{"compound": "Hg2SnS2Te", "space_group": "I4/mmm, tetragonal", "method": "PET-MAD-S 1.6 (machine-learned potential)", "average volume per atom [Å^3/atom]": 25.3}